Relaxed structures from a DFT study of W on Si's site near the interface of SiO2 on Si3N4

They can include metastable forms and reference structures, such as a clean host or a free molecule. Learned potentials proposed many of the starting structures, and made any amorphous part.

A periodic cell (H11N81O75Si96W, charge -2), relaxed in r2SCAN:
264
Lattice="11.3 0 0 0 11.3 0 0.0291 0.0511 25.4063" pbc="T T T"
O 8.395 8.857 0.01
O 6.271 10.131 0.119
Si 1.077 7.881 0.349
Si 6.85 8.613 0.254
O 10.504 10.607 0.294
O 8.939 5.985 0.373
Si 3.175 9.737 0.352
Si 9.628 2.262 0.602
N 10.685 7.912 0.576
O 11.139 2.842 0.722
O 4.99 5.935 0.83
N 4.141 8.359 0.843
Si 1.19 1.893 0.926
N 1.659 9.356 1.018
Si 3.512 3.785 1.078
Si 6.11 4.813 1.093
N 3.784 11.172 1.07
N 8.35 3.148 1.271
Si 1.351 5.795 1.263
Si 5.509 10.94 1.256
O 2.578 2.506 1.469
Si 9.942 6.658 1.466
N 6.275 1.073 1.576
N 5.075 3.535 1.716
N 9.255 0.908 1.778
Si 10.6 11.177 1.85
N 6.598 7.979 1.851
Si 7.781 1.642 2.03
N 2.653 4.956 2.025
N 11.111 5.512 1.994
N 0.668 0.919 2.206
N 7.104 5.292 2.441
Si 5.006 8.454 2.379
Si 5.523 2.195 2.693
Si 1.245 9.332 2.715
Si 8.064 3.921 2.786
N 5.214 10.101 2.786
N 10.905 9.929 2.92
Si 3.771 11.078 2.866
Si 7.358 6.934 2.967
N 9.102 7.12 2.954
H 10.243 9.172 3.042
N 1.292 7.819 3.318
N 7.09 2.572 3.38
Si 10.997 4.657 3.461
H 3.396 7.263 3.524
N 2.402 10.335 3.541
N 4.317 1.311 3.606
N 0.921 3.482 3.639
Si 2.416 4.362 3.63
N 9.502 3.871 3.743
N 4.352 7.56 3.699
Si 0.721 1.763 3.785
H 9.721 1.863 4.043
N 10.488 1.373 4.472
N 2.414 5.735 4.604
Si 9.65 6.71 4.56
N 6.776 7.377 4.591
N 11.14 5.963 4.687
Si 1.293 6.979 4.704
N 3.458 3.599 4.826
N 1.945 1.234 4.928
Si 3.517 1.944 5.041
N 8.412 5.545 5.148
Si 1.904 10.801 5.114
H 7.414 2.455 5.189
Si 5.186 7.242 5.152
Si 9.029 4.015 5.446
N 0.336 10.46 5.677
Si 10.292 0.348 5.763
Si 3.266 5.013 5.842
Si 7.748 6.843 5.919
N 9.233 7.778 5.862
N 8.062 2.697 5.951
N 4.819 5.699 6.022
H 10.863 4.964 6.336
N 1.86 7.673 6.26
N 3.049 10.166 6.265
N 8.926 10.701 6.262
H 5.539 10.726 6.365
N 4.163 1.588 6.647
N 10.177 4.282 6.65
N 5.038 8.306 6.57
Si 3.322 8.535 6.819
Si 9.279 9.094 6.881
Si 4.271 11.172 6.933
N 10.715 0.867 7.329
N 2.271 5.143 7.314
Si 5.755 5.289 7.415
N 6.97 6.568 7.404
Si 0.346 10.653 7.374
Si 7.462 2.504 7.536
N 6.056 3.561 7.634
Si 1.849 6.768 7.741
N 7.677 9.184 7.737
Si 7.979 10.912 7.73
Si 6.307 8.155 7.841
N 6.795 0.882 7.911
N 10.751 9.294 7.947
N 1.624 0.219 8.15
Si 4.669 2.566 8.063
Si 10.248 3.802 8.239
N 0.582 3.163 8.288
Si 0.528 1.502 8.409
N 3.173 7.672 8.362
N 8.916 2.729 8.509
Si 1.965 4.065 8.597
N 4.223 10.87 8.673
N 3.261 3.08 8.879
N 4.894 5.531 8.862
N 0.585 6.943 8.94
Si 5.667 0.385 9.226
N 8.871 11.174 9.182
Si 0.243 8.599 9.28
Si 2.602 10.97 9.418
Si 4.308 7.008 9.458
N 5.626 8.146 9.474
Si 9.411 1.468 9.572
N 10.227 4.853 9.601
H 5.292 4.968 9.605
N 5.108 1.876 9.703
N 1.702 9.546 9.857
N 11.092 1.267 9.976
N 1.729 4.844 10.142
H 9.375 4.837 10.142
Si 0.258 5.739 10.198
N 6.464 10.663 10.305
Si 3.571 2.292 10.407
N 2.425 0.983 10.672
Si 8.055 11.196 10.673
Si 5.891 9.138 10.84
N 10.911 8.68 10.882
N 8.45 1.594 10.975
H 8.81 7.034 11.034
N 3.892 6.477 11.061
Si 2.932 5.016 11.345
Si 0.661 0.855 11.371
Si 1.185 9.203 11.451
N 3.654 3.461 11.716
N 11.18 6.247 11.844
Si 9.987 7.532 11.757
O 7.084 8.748 11.917
N 4.508 9.15 11.931
N 8.728 10.775 12.231
Si 3.784 7.626 12.333
N 0.966 10.662 12.277
N 2.051 8.006 12.395
Si 9.09 1.193 12.486
N 10.807 1.588 12.599
O 2.226 5.398 12.778
Si 1.163 6.612 12.944
O 5.575 4.709 12.981
Si 7.478 9.939 12.998
N 6.12 11.056 13.038
Si 4.475 3.512 13.277
N 9.624 8.142 13.315
Si 4.661 10.219 13.325
H 10.202 8.95 13.529
O 3.316 11.097 13.5
O 8.007 1.697 13.623
O 5.353 2.215 13.635
N 4.665 7.045 13.784
Si 1.759 10.723 13.781
O 7.458 6.725 13.923
Si 6.506 1.153 13.953
Si 6.001 5.936 13.95
Si 0.089 1.808 14.17
O 0.97 3.138 14.407
O 0.872 6.885 14.531
Si 8.434 7.921 14.527
O 1.068 0.597 14.595
O 3.496 3.713 14.599
N 7.612 9.434 14.643
O 1.556 9.417 14.684
N 4.899 9.543 14.923
O 10.137 1.687 15.163
Si 4.554 7.918 15.277
O 6.178 5.136 15.364
O 6.443 0.531 15.469
Si 2.177 3.324 15.504
Si 1.56 8.022 15.492
Si 6.351 10.19 15.638
O 3.085 7.637 15.867
O 9.16 7.755 15.957
O 2.412 1.901 16.294
O 5.68 7.391 16.354
O 1.596 4.414 16.586
Si 6.382 5.957 16.745
Si 10.183 1.93 16.755
O 10.655 5.92 16.95
O 0.859 8.264 16.915
O 10.442 3.472 17
O 6.297 9.952 17.247
O 8.739 1.514 17.284
O 7.901 6.06 17.293
Si 9.359 6.808 17.259
Si 1.692 0.935 17.428
O 0.09 1.092 17.415
Si 0.185 4.617 17.457
O 1.931 10.611 17.456
O 5.555 5.159 17.838
Si 1.263 9.278 18.137
O 4.746 2.763 18.268
O 4.429 0.109 18.629
Si 5.897 10.735 18.621
Si 7.996 1.778 18.682
O 7.305 3.247 18.713
O 9.61 7.55 18.678
O 6.843 0.698 18.82
O 2.344 1.531 18.777
Si 5.809 3.883 18.784
O 11.133 9.68 18.799
O 0.325 4.585 19.02
Si 3.931 1.598 19.06
O 2.253 8.528 19.202
Si 9.991 8.836 19.594
O 9.059 1.465 19.841
O 8.579 9.591 19.822
O 6.043 9.79 19.931
O 5.614 4.511 20.249
O 3.742 6.446 20.325
O 1.124 6.467 20.312
Si 2.414 7.419 20.428
O 1.976 3.682 20.53
O 4.136 2.048 20.594
Si 0.767 4.844 20.647
Si 7.36 9.778 20.895
O 10.59 8.676 21.096
Si 4.735 5.487 21.19
O 10.587 4.329 21.3
Si 8.956 0.914 21.369
Si 3.122 3.006 21.428
O 7.644 11.241 21.58
O 10.231 11.274 21.692
O 2.664 8.228 21.823
O 7.208 8.594 21.985
O 3.926 4.337 22.083
O 5.712 6.403 22.07
O 8.921 2.294 22.204
Si 10.808 9.856 22.22
O 1.343 5.249 22.325
O 2.55 1.959 22.507
O 1.069 10.097 22.525
Si 10.051 3.441 22.556
Si 6.758 7.313 22.914
O 11.285 2.552 23.082
Si 2.114 9.011 23.131
O 8.061 6.411 23.263
O 10.059 9.328 23.536
Si 1.519 2.568 23.622
O 9.352 4.28 23.777
W 2.322 5.005 23.823
O 3.617 6.544 24.084
O 1.306 8.015 24.12
O 3.197 9.752 24.101
N 6.093 7.751 24.425
Si 8.329 5.336 24.468
H 9.382 1.79 24.677
O 1.538 1.446 24.83
O 3.658 4.03 24.906
O 6.906 4.75 25.033
N 1.152 5.228 25.079
Si 9.959 9.245 25.145
Si 4.645 7.143 25.161

A periodic cell (H11N81O75Si96W, charge -2), relaxed in r2SCAN:
264
Lattice="11.3 0 0 0 11.3 0 0.0291 0.0511 25.4063" pbc="T T T"
O 8.422 8.79 0
O 6.357 10.146 0.15
N 1.855 6.495 0.254
Si 6.862 8.594 0.258
Si 3.253 9.723 0.289
O 10.499 10.568 0.334
O 8.991 5.919 0.382
N 10.753 7.859 0.411
Si 9.659 2.215 0.686
N 4.241 8.405 0.842
N 1.691 9.292 0.836
O 11.117 2.884 0.919
Si 1.175 1.927 1.008
O 5.064 6.024 1.011
Si 6.112 4.825 1.149
N 3.812 11.144 1.085
Si 3.519 3.808 1.185
N 8.344 3.071 1.291
Si 5.543 10.901 1.287
Si 10.053 6.606 1.386
O 2.583 2.512 1.522
N 6.291 1.038 1.622
N 5.1 3.518 1.779
Si 1.591 6.104 1.83
N 9.291 0.842 1.865
N 6.682 7.995 1.881
Si 10.648 11.095 1.891
N 11.248 5.495 1.96
Si 7.802 1.578 2.08
N 0.704 0.856 2.24
N 2.747 4.917 2.249
Si 5.065 8.425 2.376
N 7.165 5.268 2.473
Si 1.345 9.165 2.531
Si 5.544 2.162 2.726
Si 8.084 3.876 2.789
N 5.246 10.067 2.827
N 9.205 7.09 2.91
H 10.316 9.007 2.914
N 11.019 9.738 2.859
Si 3.788 11.008 2.868
Si 7.445 6.922 2.952
N 1.523 7.517 3.021
N 7.116 2.533 3.422
Si 11.041 4.6 3.403
H 3.69 6.872 3.463
N 2.413 10.163 3.497
N 4.322 1.258 3.629
N 0.94 3.411 3.713
N 9.55 3.833 3.715
N 4.436 7.504 3.713
Si 0.743 1.689 3.815
Si 2.454 4.23 3.771
H 9.735 1.748 4.008
N 10.504 1.294 4.471
Si 9.717 6.687 4.532
N 11.223 5.967 4.627
N 6.881 7.348 4.606
N 2.483 5.651 4.678
Si 1.4 6.898 4.651
N 1.979 1.124 4.915
N 3.475 3.506 4.968
Si 3.547 1.845 5.087
Si 1.922 10.693 5.069
H 7.457 2.446 5.177
N 8.514 5.517 5.152
Si 5.29 7.192 5.152
Si 9.101 3.971 5.424
N 0.359 10.384 5.67
Si 10.319 0.291 5.772
N 8.104 2.682 5.948
Si 3.341 4.965 5.92
Si 7.841 6.804 5.932
N 9.321 7.747 5.86
N 4.9 5.649 6.025
N 1.901 7.667 6.178
N 3.101 10.12 6.23
H 10.979 4.873 6.303
N 8.954 10.662 6.271
H 5.583 10.66 6.412
N 10.276 4.205 6.607
N 5.106 8.255 6.563
N 4.201 1.516 6.683
Si 3.39 8.496 6.771
Si 9.332 9.059 6.884
Si 4.307 11.111 6.955
N 10.771 0.829 7.314
N 2.304 5.145 7.345
Si 5.824 5.25 7.428
N 7.046 6.525 7.413
Si 0.4 10.618 7.366
Si 7.507 2.468 7.529
N 6.1 3.521 7.649
Si 1.856 6.773 7.706
Si 8.017 10.871 7.742
Si 6.366 8.11 7.847
N 7.734 9.138 7.75
N 6.836 0.848 7.916
N 10.795 9.275 7.953
N 1.671 0.184 8.145
Si 4.708 2.529 8.075
Si 10.303 3.764 8.214
N 0.635 3.128 8.29
N 3.192 7.666 8.314
Si 0.571 1.467 8.406
N 8.965 2.698 8.493
Si 1.999 4.05 8.615
N 4.253 10.82 8.693
N 3.309 3.08 8.882
N 4.932 5.52 8.85
N 0.615 6.939 8.929
Si 5.699 0.351 9.229
N 8.914 11.144 9.187
Si 0.27 8.589 9.295
Si 4.322 6.996 9.434
Si 2.633 10.943 9.43
N 5.65 8.122 9.466
Si 9.44 1.446 9.572
N 10.256 4.839 9.558
H 5.308 4.965 9.611
N 5.131 1.838 9.71
N 1.725 9.528 9.87
N 11.119 1.248 9.969
H 9.385 4.843 10.068
N 1.737 4.823 10.151
Si 0.272 5.728 10.183
N 6.504 10.629 10.295
Si 3.599 2.277 10.41
N 2.446 0.975 10.665
Si 8.089 11.168 10.675
Si 5.907 9.116 10.837
N 10.921 8.673 10.89
N 8.471 1.571 10.967
N 3.895 6.474 11.039
H 8.814 7.034 11.033
Si 2.946 5.008 11.344
Si 0.677 0.856 11.372
Si 1.193 9.202 11.462
N 3.672 3.455 11.713
N 11.183 6.237 11.827
Si 9.988 7.526 11.766
O 7.085 8.735 11.931
N 4.51 9.149 11.911
N 8.737 10.76 12.244
Si 3.787 7.623 12.32
N 0.975 10.67 12.273
N 2.058 7.995 12.379
Si 9.099 1.181 12.488
N 10.812 1.589 12.602
O 2.238 5.393 12.774
Si 1.169 6.605 12.925
O 5.568 4.718 12.996
Si 7.47 9.937 13.008
N 6.122 11.061 13.019
Si 4.482 3.51 13.281
N 9.609 8.127 13.331
Si 4.657 10.231 13.3
O 3.334 11.149 13.457
O 8.015 1.687 13.62
O 5.369 2.219 13.627
H 10.205 8.917 13.56
N 4.641 7.048 13.784
Si 1.784 10.766 13.765
Si 6.51 1.148 13.947
O 7.439 6.728 13.931
Si 5.983 5.944 13.974
Si 0.088 1.833 14.175
O 0.959 3.175 14.391
O 0.856 6.905 14.5
Si 8.403 7.927 14.541
O 1.084 0.63 14.59
O 3.496 3.691 14.598
O 1.617 9.439 14.629
N 7.576 9.438 14.656
N 4.86 9.554 14.898
O 10.138 1.74 15.176
Si 4.517 7.93 15.275
O 6.159 5.152 15.388
Si 1.541 8.055 15.448
O 6.426 0.531 15.46
Si 2.158 3.368 15.494
Si 6.294 10.197 15.651
O 3.047 7.651 15.876
O 9.102 7.787 15.986
O 5.659 7.418 16.337
O 2.296 1.984 16.365
O 1.616 4.549 16.505
Si 10.129 2.026 16.764
Si 6.333 5.978 16.776
O 0.737 8.365 16.794
O 10.526 3.543 16.995
O 10.621 6 16.979
O 8.625 1.811 17.241
O 7.857 6.091 17.335
Si 9.301 6.862 17.302
O 6.143 9.99 17.259
Si 0.226 4.728 17.381
Si 1.582 0.997 17.491
O 11.271 1.128 17.464
O 1.846 10.678 17.469
O 5.463 5.208 17.84
Si 1.12 9.328 18.062
O 4.571 2.861 18.392
Si 5.794 10.813 18.636
O 4.331 0.202 18.726
O 6.778 0.758 18.692
Si 7.857 1.918 18.657
O 9.571 7.594 18.726
O 10.989 9.772 18.689
O 2.202 1.595 18.857
O 7.113 3.341 18.856
Si 5.613 4.013 18.915
O 0.475 4.724 18.953
O 1.995 8.43 19.081
Si 3.791 1.676 19.181
Si 9.931 8.935 19.594
O 8.964 1.543 19.761
O 8.514 9.655 19.842
O 5.988 9.885 19.952
O 3.703 6.618 20.133
O 5.322 4.684 20.311
Si 2.386 7.533 20.427
Si 0.734 4.921 20.547
O 3.964 2.078 20.726
O 1.126 6.499 20.72
O 1.977 3.928 20.846
Si 7.302 9.87 20.92
O 10.632 8.853 21.06
Si 8.863 1.039 21.304
O 10.691 4.481 21.391
Si 4.488 5.734 21.356
O 7.557 0.071 21.543
O 2.656 8.726 21.523
O 10.13 0.104 21.647
Si 3.158 3.142 21.662
O 5.763 6.563 21.957
O 8.842 2.457 22.079
O 7.228 8.721 22.05
Si 10.789 10.038 22.197
O 4.071 4.325 22.297
Si 10.029 3.494 22.547
O 3.246 6.478 22.455
O 1.028 10.417 22.519
O 2.519 2.185 22.762
Si 6.759 7.378 22.909
Si 2.145 9.311 22.936
O 11.172 2.458 22.994
O 8.056 6.441 23.274
O 10.056 9.458 23.507
Si 1.31 2.692 23.713
O 1.293 8.174 23.735
O 9.332 4.298 23.775
O 1.374 4.26 23.996
W 2.931 5.709 24.043
O 3.237 9.848 24.031
N 6.109 7.75 24.44
Si 8.305 5.353 24.467
H 9.518 1.742 24.742
O 1.383 1.54 24.889
O 3.654 4.199 25.062
O 6.903 4.768 25.083
Si 9.952 9.244 25.103
Si 4.63 7.072 25.151
Si 1.115 7.981 25.342

A periodic cell (H11N81O75Si96W, charge -2), relaxed in r2SCAN:
264
Lattice="11.3 0 0 0 11.3 0 0.0291 0.0511 25.4063" pbc="T T T"
O 6.326 10.186 0.145
N 1.801 6.572 0.23
Si 6.831 8.633 0.244
Si 3.223 9.778 0.309
O 8.983 5.944 0.381
N 10.707 7.925 0.442
O 10.467 10.616 0.364
Si 9.633 2.236 0.701
N 4.218 8.44 0.805
O 11.089 2.905 0.928
O 5.034 6.062 0.931
N 1.672 9.357 0.884
Si 1.146 1.948 1.002
Si 3.497 3.859 1.129
Si 6.082 4.868 1.123
N 3.793 11.192 1.103
N 8.318 3.101 1.292
Si 5.522 10.937 1.292
Si 10.03 6.647 1.391
O 2.562 2.559 1.452
N 6.27 1.072 1.629
N 5.07 3.559 1.751
Si 1.561 6.148 1.804
N 9.269 0.88 1.903
N 6.656 8.021 1.861
Si 10.629 11.132 1.92
N 11.226 5.532 1.955
Si 7.776 1.617 2.096
N 2.723 4.958 2.213
N 0.693 0.891 2.254
Si 5.036 8.444 2.349
N 7.131 5.308 2.452
Si 1.326 9.207 2.564
Si 5.511 2.209 2.713
Si 8.056 3.918 2.784
N 5.223 10.083 2.821
Si 7.42 6.956 2.941
N 9.179 7.117 2.911
H 10.297 9.047 2.943
N 10.999 9.779 2.893
Si 3.773 11.037 2.879
N 1.5 7.551 3.023
N 7.079 2.585 3.422
Si 11.026 4.626 3.391
H 3.667 6.893 3.452
N 2.402 10.197 3.52
N 4.301 1.292 3.624
N 0.935 3.442 3.696
N 9.532 3.861 3.703
Si 2.448 4.265 3.741
N 4.423 7.517 3.691
Si 0.734 1.724 3.825
H 9.722 1.733 3.992
N 10.498 1.334 4.493
Si 9.698 6.703 4.527
N 11.206 5.986 4.622
Si 1.383 6.918 4.647
N 6.864 7.373 4.598
N 2.474 5.678 4.661
N 1.965 1.157 4.932
N 3.467 3.534 4.942
Si 3.535 1.876 5.086
N 8.492 5.532 5.144
Si 5.273 7.214 5.138
Si 1.912 10.725 5.088
H 7.437 2.474 5.181
Si 9.089 3.989 5.418
N 0.351 10.404 5.68
Si 10.314 0.31 5.78
N 8.095 2.699 5.946
Si 3.329 4.984 5.904
Si 7.823 6.822 5.923
N 9.305 7.761 5.856
N 4.888 5.668 6.014
N 1.891 7.68 6.178
N 3.091 10.14 6.239
H 10.96 4.899 6.305
N 8.949 10.677 6.271
H 5.576 10.683 6.4
N 10.259 4.23 6.61
N 5.092 8.274 6.554
N 4.193 1.539 6.681
Si 3.377 8.513 6.772
Si 9.321 9.072 6.882
Si 4.302 11.131 6.952
N 10.762 0.841 7.327
N 2.299 5.152 7.336
Si 5.813 5.265 7.416
N 7.031 6.541 7.403
Si 0.387 10.627 7.377
Si 7.502 2.483 7.529
N 6.093 3.536 7.647
Si 1.851 6.78 7.703
N 7.721 9.153 7.744
Si 8.009 10.884 7.74
Si 6.353 8.124 7.838
N 6.831 0.862 7.917
N 10.784 9.28 7.956
N 1.665 0.191 8.149
Si 4.705 2.542 8.077
Si 10.296 3.778 8.215
N 0.629 3.14 8.286
N 3.186 7.673 8.312
Si 0.571 1.479 8.41
N 8.961 2.708 8.495
Si 1.996 4.06 8.612
N 4.252 10.832 8.689
N 4.921 5.528 8.841
N 3.302 3.085 8.886
N 0.611 6.939 8.928
Si 5.697 0.36 9.23
N 8.909 11.151 9.185
Si 0.264 8.588 9.294
Si 4.317 7.002 9.43
Si 2.632 10.945 9.428
N 5.646 8.128 9.46
Si 9.444 1.45 9.569
N 10.253 4.848 9.566
H 5.3 4.971 9.598
N 5.129 1.848 9.71
N 1.724 9.527 9.867
N 11.123 1.251 9.97
H 9.395 4.821 10.096
N 1.739 4.829 10.152
Si 0.274 5.732 10.191
N 6.503 10.635 10.295
Si 3.595 2.279 10.412
N 2.448 0.97 10.669
Si 8.089 11.174 10.675
Si 5.916 9.116 10.833
N 10.924 8.665 10.892
N 8.478 1.574 10.969
N 3.896 6.472 11.037
H 8.82 7.023 11.053
Si 2.945 5.007 11.348
Si 0.683 0.844 11.371
Si 1.199 9.191 11.46
N 3.666 3.452 11.719
N 11.196 6.237 11.843
Si 9.996 7.521 11.778
O 7.099 8.733 11.923
N 4.523 9.139 11.907
N 8.745 10.76 12.241
Si 3.797 7.617 12.319
N 0.98 10.653 12.276
N 2.068 7.995 12.393
Si 9.107 1.18 12.488
N 10.826 1.576 12.593
O 2.248 5.393 12.784
Si 1.179 6.605 12.949
O 5.569 4.7 13.008
Si 7.487 9.927 13.008
N 6.136 11.05 13.019
Si 4.475 3.496 13.288
N 9.621 8.127 13.342
Si 4.673 10.216 13.295
O 3.34 11.111 13.451
O 8.017 1.693 13.613
O 5.362 2.202 13.619
H 10.219 8.915 13.573
N 4.666 7.042 13.777
Si 1.794 10.724 13.769
Si 6.516 1.143 13.939
O 7.456 6.718 13.937
Si 5.999 5.932 13.971
Si 0.105 1.784 14.166
O 0.955 3.131 14.422
O 0.874 6.897 14.529
O 1.125 0.609 14.581
O 3.491 3.662 14.612
Si 8.418 7.919 14.553
O 1.603 9.423 14.674
N 7.59 9.431 14.661
N 4.877 9.546 14.893
O 10.148 1.606 15.144
Si 4.542 7.924 15.265
O 6.173 5.146 15.392
O 6.433 0.532 15.456
Si 2.165 3.301 15.518
Si 1.564 8.035 15.499
Si 6.303 10.198 15.648
O 3.084 7.625 15.869
O 9.12 7.766 15.998
O 5.684 7.421 16.335
O 2.352 1.91 16.373
O 1.59 4.456 16.545
Si 10.152 1.922 16.723
Si 6.346 5.982 16.771
O 10.447 3.478 16.877
O 0.838 8.296 16.895
O 10.608 5.945 16.993
O 8.671 1.607 17.213
Si 9.313 6.843 17.32
O 6.128 10 17.256
O 0.025 1.093 17.449
Si 0.16 4.626 17.358
O 7.855 6.09 17.358
Si 1.632 0.929 17.514
O 1.909 10.614 17.567
O 5.456 5.209 17.832
Si 1.231 9.232 18.201
O 4.606 2.832 18.394
Si 7.896 1.85 18.599
O 7.189 3.307 18.641
Si 5.792 10.794 18.65
O 6.776 0.741 18.728
O 9.587 7.569 18.745
O 4.342 0.199 18.802
Si 5.705 3.954 18.811
O 11.069 9.71 18.754
O 2.219 1.595 18.869
O 0.325 4.51 18.937
Si 3.797 1.68 19.212
O 2.07 8.357 19.256
Si 9.97 8.902 19.624
O 8.96 1.581 19.763
O 8.549 9.645 19.825
O 6.01 9.832 19.934
O 5.576 4.59 20.271
O 3.727 6.526 20.309
Si 0.614 4.865 20.495
O 1.003 6.437 20.523
O 3.941 2.164 20.741
Si 2.365 7.396 20.711
O 1.862 3.895 20.855
Si 7.329 9.848 20.891
O 10.613 8.838 21.121
Si 4.726 5.61 21.214
Si 8.841 1.039 21.292
O 10.588 4.471 21.385
O 7.547 0.052 21.515
O 10.12 0.122 21.597
O 2.691 8.76 21.618
Si 3.086 3.207 21.653
O 5.767 6.537 21.997
O 7.253 8.692 22.015
O 8.793 2.433 22.109
O 3.993 4.478 22.189
Si 10.782 10.08 22.197
O 2.472 6.558 22.463
O 1.022 10.516 22.453
Si 9.981 3.477 22.553
O 2.548 2.288 22.83
Si 6.786 7.391 22.918
O 11.162 2.465 22.96
Si 2.112 9.42 22.967
O 8.069 6.447 23.278
O 10.012 9.578 23.519
Si 1.267 2.702 23.74
O 9.31 4.281 23.794
O 1.148 8.413 23.802
W 2.807 5.735 23.986
O 1.298 4.246 24.119
O 3.205 9.944 24.061
N 6.094 7.794 24.41
Si 8.304 5.358 24.477
H 9.494 1.745 24.764
O 1.318 1.522 24.886
O 3.677 4.282 25.013
O 6.89 4.79 25.069
Si 4.588 7.117 25.073
Si 9.918 9.306 25.108
Si 1.067 8.074 25.375
O 8.416 8.882 25.377
